Computed values

Crystal, Space group, Case, Theory, Remark, Result
zinc-blende BP, No. 216, "Ge_B defect, at the chemical-potential limit giving the lowest formation energy, Δμ(Ge) = -0.05 eV, Δμ(B) = -0.96 eV (elemental references)", r²SCAN with HSE06 band edges, not checked against measurements, formation energy with Fermi level at valence band top (charge +1) 0.83 eV; formation energy with Fermi level in mid gap 1.81 eV
ordered Ga0.125Al0.875N, No. 8, "Si_N defect, chemically ordered alloy, host site 2a with 3 Al/1 Ga coordination, d_avg = 1.91 Å, in the growth limit that most favors the defect, μ_Si = -1.24 eV and μ_N = -1.3 eV vs. the elements", r²SCAN with HSE06 band edges, an unsure finite-size correction; not checked against measurements, formation energy with Fermi level at valence band top (charge +5) 0.91 eV; formation energy with Fermi level at valence band top (charge +4) 2.78 eV
zinc-blende ZnSe, F-43m, "Ge on Se's site, in the growth that favours it most, with chemical potentials relative to the elements of 0 eV for Ge and -1.7 eV for Se", r²SCAN with HSE06 band edges, not checked against measurements, formation energy with Fermi level at valence band top (charge +2) 1.30 eV; formation energy with Fermi level at valence band top (charge +1) 1.62 eV; formation energy with Fermi level at valence band top (charge 0) 2.26 eV; formation energy with Fermi level at valence band top (charge -2) 5.62 eV; formation energy with Fermi level in mid gap 2.26 eV
3R-MoS2, R3m, "interstitial Ti, in the growth that favours it most, with chemical potentials relative to the elements of -1.96 eV for Ti", r²SCAN+rVV10 with HSE06 band edges, a lower state may be missing; not checked against measurements, formation energy with Fermi level at valence band top (charge +2) 0.52 eV; formation energy with Fermi level at valence band top (charge +1) 1.60 eV; formation energy with Fermi level at valence band top (charge 0) 2.83 eV; formation energy with Fermi level in mid gap 1.95 eV
beta-Si3N4, -, "H_i defect, best-case growth conditions for incorporation, μ_H = -0.71 eV with the elemental standard state as zero", r²SCAN with HSE06 band edges, a lower state may be missing; not checked against measurements, formation energy with Fermi level at valence band top (charge +1) -0.70 eV; formation energy with Fermi level at valence band top (charge -1) 6.03 eV; formation energy with Fermi level in mid gap 2.19 eV
2H-WS2, No. 194, "Bi_W defect, at the chemical-potential limit giving the lowest formation energy, Δμ(Bi) = -1.13 eV, Δμ(W) = -2.74 eV (elemental references)", r²SCAN+rVV10 with HSE06 band edges, not checked against measurements, formation energy with Fermi level at valence band top (charge +1) 4.84 eV; formation energy with Fermi level at valence band top (charge -2) 6.47 eV; formation energy with Fermi level at valence band top (charge -3) 8.22 eV
ordered In0.75Al0.25As, No. 215, "Zr_In defect, ordered phase of the alloy, optimal growth conditions for incorporation, chemical potentials of -2 eV (Zr) and 0 eV (In) relative to their elemental references", r²SCAN+rVV10 with HSE06 band edges + a hydrogenic model with r²SCAN's band mass, not checked against measurements, formation energy with Fermi level at valence band top (charge 0) 2.12 eV
hexagonal GeO2, -, "As_O defect, atoms exchanged with reservoirs of the pure elements", HSE06 hybrid DFT, not checked against measurements, formation energy with Fermi level at valence band top (charge -1) 9.58 eV
cristobalite-like GeSe2, No. 122, "P_i defect, best-case growth conditions for incorporation, μ_P = 0 eV with the elemental standard state as zero", r²SCAN+rVV10 with HSE06 band edges, a lower state may be missing; not checked against measurements, formation energy with Fermi level at valence band top (charge +1) 1.15 eV; formation energy with Fermi level at valence band top (charge 0) 1.94 eV; formation energy with Fermi level at valence band top (charge -1) 2.97 eV; formation energy with Fermi level in mid gap 1.78 eV
zircon-type ZrSiO4, -, "La_Si defect, at the chemical-potential limit giving the lowest formation energy, Δμ(La) = -8.22 eV, Δμ(Si) = -7.11 eV (elemental references)", r²SCAN with HSE06 band edges + a polaron self-interaction correction, not converged with the cell's size; not checked against measurements, formation energy with Fermi level at valence band top (charge 0) 6.55 eV
hafnon (HfSiO4), -, "As_Hf defect, atoms exchanged with reservoirs of the pure elements", HSE06 hybrid DFT, a hybrid suits this metal reservoir poorly; not checked against measurements, formation energy with Fermi level at valence band top (charge -3) 25.91 eV
ferroelectric LiNbO3, No. 161, "Sb_Li defect, at the chemical-potential limit giving the lowest formation energy, Δμ(Sb) = 0 eV, Δμ(Li) = -2.59 eV (elemental references)", r²SCAN with HSE06 band edges, not checked against measurements, formation energy with Fermi level at valence band top (charge +3) -7.99 eV; formation energy with Fermi level at valence band top (charge +2) -5.01 eV
rhombohedral GeTe, -, "Sn_Te defect, at the chemical-potential limit giving the lowest formation energy, Δμ(Sn) = -0.55 eV, Δμ(Te) = -0.08 eV (elemental references)", r²SCAN+rVV10 with HSE06 band edges, not checked against measurements, formation energy with Fermi level at valence band top (charge -2) 2.02 eV; formation energy with Fermi level in mid gap 1.30 eV
cuprite Cu2O, -, "Ni_i defect, best-case growth conditions for incorporation, μ_Ni = -0.84 eV with the elemental standard state as zero", r²SCAN with HSE06 band edges, a lower state may be missing; not checked against measurements, formation energy with Fermi level at valence band top (charge +1) 2.04 eV; formation energy with Fermi level at valence band top (charge 0) 2.96 eV; formation energy with Fermi level in mid gap 2.96 eV
rutile SnO2, P42/mnm, "Ti on Sn's site, in the growth that favours it most, with chemical potentials relative to the elements of -4.39 eV for Ti and 0 eV for Sn", r²SCAN with HSE06 band edges + a polaron self-interaction correction, not checked against measurements, formation energy with Fermi level at valence band top (charge +1) 0.03 eV
ferroelectric LiTaO3, R3c, "B on Li's site, in the growth that favours it most, with chemical potentials relative to the elements of -0.62 eV for B and -1.74 eV for Li", r²SCAN with HSE06 band edges, not checked against measurements, formation energy with Fermi level at valence band top (charge +2) -6.34 eV; formation energy with Fermi level at valence band top (charge 0) 3.63 eV; formation energy with Fermi level in mid gap -0.91 eV
YAl3N4, No. 8, "B_N defect, chemically ordered alloy, host site 2a with 2 Al/2 Y coordination, d_avg = 1.99 Å, Δμ = 0 relative to the pure elements", HSE06 hybrid DFT, not checked against measurements, formation energy with Fermi level at valence band top (charge -1) 7.96 eV
Dy2O3, Ia-3, "Zr on Dy's site, on the 8a site with 6 O neighbours at a mean 2.28 Å, in the growth that favours it most, with chemical potentials relative to the elements of -0.18 eV for Zr and -1.01 eV for Dy", r²SCAN with HSE06 band edges, the guest's 4f shell is frozen; not checked against measurements, formation energy with Fermi level at valence band top (charge +1) -4.35 eV; formation energy with Fermi level at valence band top (charge -1) 5.99 eV; formation energy with Fermi level in mid gap -1.63 eV
wurtzite BeO, -, "Cl_i defect, best-case growth conditions for incorporation, μ_Cl = -1.2 eV with the elemental standard state as zero", r²SCAN with HSE06 band edges, a lower state may be missing; not checked against measurements, formation energy with Fermi level at valence band top (charge 0) 11.55 eV
CuAu-I Ga0.5Al0.5As, -, "Ir_Al defect, ordered phase of the alloy, optimal growth conditions for incorporation, chemical potentials of -1.11 eV (Ir) and -0.96 eV (Al) relative to their elemental references", r²SCAN with HSE06 band edges, a lower state may be missing; not checked against measurements, formation energy with Fermi level at valence band top (charge +1) 2.30 eV; formation energy with Fermi level at valence band top (charge 0) 3.07 eV; formation energy with Fermi level in mid gap 3.07 eV
anatase TiO2, I41/amd, "interstitial Mn, in the growth that favours it most, with chemical potentials relative to the elements of -0.32 eV for Mn", r²SCAN with HSE06 band edges, a lower state may be missing; an unsure finite-size correction; not checked against measurements, formation energy with Fermi level at valence band top (charge +6) -12.32 eV; formation energy with Fermi level at valence band top (charge +5) -11.89 eV
1T-HfS2, -, "As_i defect, atoms exchanged with reservoirs of the pure elements", HSE06 hybrid DFT, a lower state may be missing; not checked against measurements, formation energy with Fermi level at valence band top (charge +1) 1.67 eV; formation energy with Fermi level at valence band top (charge -1) 4.74 eV
diamond-cubic Ge, Fd-3m, "Fe on Ge's site, in the growth that favours it most, with chemical potentials relative to the elements of -0.11 eV for Fe and 0 eV for Ge", r²SCAN with HSE06 band edges, an unsure finite-size correction; the defect may not keep this charge in a larger cell; not checked against measurements, formation energy with Fermi level at valence band top (charge -3) 4.32 eV
B1 MgO, -, "Pd_i defect, best-case growth conditions for incorporation, μ_Pd = 0 eV with the elemental standard state as zero", r²SCAN with HSE06 band edges, a lower state may be missing; not checked against measurements, formation energy with Fermi level at valence band top (charge +2) 4.42 eV; formation energy with Fermi level at valence band top (charge +1) 6.58 eV; formation energy with Fermi level at valence band top (charge 0) 9.70 eV; formation energy with Fermi level at valence band top (charge -1) 16.81 eV; formation energy with Fermi level in mid gap 9.70 eV
monoclinic ZrO2, No. 14, "S_O defect, site symmetry label 4e, neighbours 3 Zr and 1 O, mean separation 2.21 Å, best-case growth environment, elemental-referenced chemical potentials of -1.79 eV (S) and -4.63 eV (O)", r²SCAN with HSE06 band edges, an unsure finite-size correction; not checked against measurements, formation energy with Fermi level at valence band top (charge +6) -7.42 eV; formation energy with Fermi level at valence band top (charge +5) -5.65 eV; formation energy with Fermi level at valence band top (charge +4) -4.96 eV
ZB InAs, -, "F_i defect, best-case growth conditions for incorporation, μ_F = -3.54 eV with the elemental standard state as zero", r²SCAN+rVV10 with HSE06 band edges, a lower state may be missing; not checked against measurements, formation energy with Fermi level at valence band top (charge +1) 1.50 eV; formation energy with Fermi level at valence band top (charge -1) 1.25 eV; formation energy with Fermi level in mid gap 1.04 eV
hexagonal La2O3, -, "Mo_La defect, atoms exchanged with reservoirs of the pure elements", HSE06 hybrid DFT, a hybrid suits this metal reservoir poorly; not checked against measurements, formation energy with Fermi level at valence band top (charge -1) 10.06 eV; formation energy with Fermi level at valence band top (charge -2) 14.38 eV
cubic ZnTe, -, "Na_Zn defect, at the chemical-potential limit giving the lowest formation energy, Δμ(Na) = -1.62 eV, Δμ(Zn) = -0.99 eV (elemental references)", r²SCAN+rVV10 with HSE06 band edges + a hydrogenic model with r²SCAN's band mass, not checked against measurements, formation energy with Fermi level at valence band top (charge 0) 1.59 eV
CaF2, No. 225, "O_F defect, at the chemical-potential limit giving the lowest formation energy, Δμ(O) = -1.1 eV, Δμ(F) = -3.7 eV (elemental references)", r²SCAN with HSE06 band edges, not checked against measurements, formation energy with Fermi level at valence band top (charge +2) -1.03 eV; formation energy with Fermi level at valence band top (charge +1) -0.35 eV; formation energy with Fermi level at valence band top (charge 0) 1.71 eV; formation energy with Fermi level at valence band top (charge -1) 5.88 eV; formation energy with Fermi level in mid gap 1.16 eV
Y3Al5O12 garnet, -, "Ta_i defect, best-case growth conditions for incorporation, μ_Ta = 0 eV with the elemental standard state as zero", r²SCAN with HSE06 band edges, a lower state may be missing; an unsure finite-size correction; not checked against measurements, formation energy with Fermi level at valence band top (charge +5) -11.46 eV; formation energy with Fermi level at valence band top (charge +4) -8.52 eV; formation energy with Fermi level at valence band top (charge +3) -4.65 eV; formation energy with Fermi level in mid gap 3.99 eV
B-Nb2O5, No. 15, "Ga_Nb defect, at the chemical-potential limit giving the lowest formation energy, Δμ(Ga) = -3.64 eV, Δμ(Nb) = -7.36 eV (elemental references)", r²SCAN with HSE06 band edges + a polaron self-interaction correction, not checked against measurements, formation energy with Fermi level at valence band top (charge -1) 4.97 eV
rhombohedral LaAlO3, R-3c, "Sn on Al's site, in the growth that favours it most, with chemical potentials relative to the elements of 0 eV for Sn and -4.17 eV for Al", r²SCAN with HSE06 band edges, not checked against measurements, formation energy with Fermi level at valence band top (charge +1) -1.85 eV; formation energy with Fermi level in mid gap 0.81 eV